Simulation summary

We ran scalar-relativistic r2SCAN on a free pair of neutral lithium and copper atoms (lowest electronic state found, spin-unrestricted) and found that its net number of unpaired spins (1.3 Å apart) is 0.00, its net number of unpaired spins (1.4 Å apart) is 0.00, its net number of unpaired spins (1.5 Å apart) is 0.00, its net number of unpaired spins (1.6 Å apart) is 0.00 and its net number of unpaired spins (1.8 Å apart) is 0.00.

We ran scalar-relativistic ωB97M-V on a free pair of neutral neon and scandium atoms (lowest electronic state found, spin-unrestricted) (remark: unlike r2SCAN's) and found that its net number of unpaired spins (0.8 Å apart) is 1.